Computed values

SrCa5Pt3Li3 [Cm], at 0.5 GPa by r2SCAN → longest Li–neighbour distance in the first coordination sphere 2.473 Å, ΔV/V -2.133 %
Hf3Mo2Se9Te [P3m1], at 2 GPa by r²SCAN+rVV10 → volume 22.6 Å³/atom
Co-Pd-Ni compound Co5Pd2Ni [R3m] by EAM (force field) → Voigt–Reuss–Hill shear modulus 58.41 GPa, polycrystalline Young's modulus (Hill) 157.3 GPa, stiffness matrix element C11 268.6 GPa, stiffness matrix element C12 130.5 GPa, stiffness matrix element C13 112.0 GPa, stiffness matrix element C33 289.1 GPa
TiHf2VO8 [C222], -1% biaxial strain in the (100) plane by r2SCAN → volume 12.5 Å³/atom